Calculated properties

When orthorhombic nickel trialuminide (Pnma) (cementite-type structure, axes c < a < b, in shear on (110) along [001], other stresses relaxed) is calculated with DFT (r2SCAN) (remark: past the peak, where the crystal may have given way), the Al–Al distance for the most elongated Al–Al neighbor pair under 13.6% shear strain is 3.480 Å. We ran DFT (r2SCAN) on cubic gold dialuminide (Fm-3m) (fluorite-type structure, in shear on (001) along [110], other stresses relaxed) (remark: past the first instability in r2SCAN) and found that its Al–Al distance for the most elongated Al–Al neighbor pair under 14% shear strain is 3.210 Å, its Al–Al distance for the most elongated Al–Al neighbor pair under 17.5% shear strain is 3.263 Å, its Al–Al distance for the most elongated Al–Al neighbor pair under 21% shear strain is 3.315 Å, its Al–Al distance for the most elongated Al–Al neighbor pair under 22.8% shear strain is 3.340 Å, its Al–Al distance for the most elongated Al–Al neighbor pair under 24.5% shear strain is 3.363 Å and its Al–Al distance for the most elongated Al–Al neighbor pair under 26.2% shear strain is 3.397 Å.